{"formula": "CrMo2Co5", "sg": "#65", "xc": "PET-OMat-S (machine-learned potential)", "remark": "doubtful: the cell and its end members may not have kept one structure", "formation energy referenced to the Cmmm phases of Cr3Co5 and Mo3Co5 [meV/atom]": -23.67}